crystal; symmetry; system; theory; remark; result
Zr4AuSnC2; P-6m2; -; r²SCAN; -; "unit-cell edge length a 3.359 Å; c lattice constant 14.37 Å"
trigonal Al₃Ge₂La₃Rh; P31m; v_La[0], calculated in a cell of 27 atoms; vdW-DF2; -; electronic density of states near the Fermi level (within about 0.4 eV) 0.448 states/eV per atom
trigonal AuBi₃Cu₅Sn₃; P3m1; Ag_Cu (site 1 of 5), substituted fraction x = 1/15; r²SCAN+rVV10; -; electronic density of states near the Fermi level (within about 0.4 eV) 0.382 states/eV per atom
Ta2Mo3; R-3m; neutral Ta-on-Mo antisite (next to 4 Mo and 4 Ta), 35-atom cell, Ta-rich; PBEsol; -; defect formation energy -0.3 eV
(10-10) hexagonal CuHf₆Te₂ surface; P-62m; 6.5 Å thick; HSE06; -; calculated bandgap energy 0.0 eV
RuPt2CuAl2; P-4m2; neutral Cu interstitial, 24-atom cell; HISS; -; electronic density of states near the Fermi level (within about 0.4 eV) 0.340 states/eV per atom
tetragonal In₃NSb₂; I-4m2; -; HSE06; -; electronic density of states near the Fermi level (within about 0.2 eV) 0.118 states/eV per atom
tetragonal Au₂GaLaZn; I-4m2; -; PBEsol; -; electronic density of states near the Fermi level (within about 0.4 eV) 0.592 states/eV per atom
monoclinic ordered WSe₀.₅Te₁.₅; P2/m; 2D sheet, 4 layers thick; HSE06; -; electron band mass 0.46 mₑ
(001) tetragonal Ta₃W₄ surface; I4/mmm; 11.3 Å thick; PBEsol; -; electron work function 4.2 eV
orthorhombic As₂In₈P₅Sb; Amm2; v_P[0] (site 1 of 2), calculated in a cell of 32 atoms; GAM; -; calculated energy gap between occupied and unoccupied states 0.000 eV
Mg3BN3; P63/mmc; Ti substituting for Mg (3-fold site), 1 in 24; PBEsol; doubtful: the moment doesn't fit the electron count, so bands are partly filled on this k-mesh; "net spin magnetisation per cell 0.872 μB; max. atomic spin moment ms 0.366 μB"
LaZnAs2; P4/nmm; (100) surface, 8.1 Å film; rev-vdW-DF2; doubtful: it includes the strain energy of another functional's geometry; surface energy per unit area 0.7 J/m^2
ordered InSe₀.₇₅S₀.₂₅; -; Ga_In (site 1 of 4) in a sheet, dopant: Ga, 12.5%; r²SCAN+D4; -; electron affinity 4.2 eV
Mo2RuAl5; P4/mmm; neutral Ru vacancy, 32-atom cell, from the pure elements; HSE06; doubtful: it includes the strain energy of another functional's geometry; defect formation energy 0.5 eV
orthorhombic AgInS₄Sb; Imma; P_S (next to 1 Ag, 1 In and 2 Sb), substituted fraction x = 1/16; LDA; -; electronic density of states near the Fermi level (within about 0.4 eV) 0.289 states/eV per atom
LaTaSi3; P63/mmc; (11-20) surface, 6.2 Å film; HSEsol+SOC; doubtful: it includes the strain energy of another functional's geometry; surface energy per unit area 1.9 J/m^2
Gd3CuO6; P-1; (110) surface, 5.9 Å film; r²SCAN; -; net magnetization 2.1 μB/atom
(110) tetragonal As₃Sc₂Ti surface; I4/mmm; 10.6 Å thick; r²SCAN+rVV10; -; electronic density of states near the Fermi level (within about 0.2 eV) 0.393 states/eV per atom
hexagonal Sn₃Ti₅; P6₃/mcm; Bi_Ti (8-fold site), substituted fraction x = 1/20; HSE12s; -; electronic density of states near the Fermi level (within about 0.4 eV) 0.577 states/eV per atom
InP; -; (100) film, about 14 Å thick; PBEsol; -; electron affinity 4.2 eV
orthorhombic Bi₄CdMg₃Na₂Rb₂; Fmm2; -; r²SCAN; -; atomic volume 34 Å^3/atom
monoclinic C₄HfN₂Zr₅; C2/m; -; r²SCAN; -; "average nearest-neighbor distance around Zr (CN = 6) 2.329 Å; average nearest-neighbor distance around Hf (CN = 6) 2.339 Å"
La5YAs6; C2/m; (010) surface, 19.3 Å film; vdW-DF3-opt1; -; electron work function 3.5 eV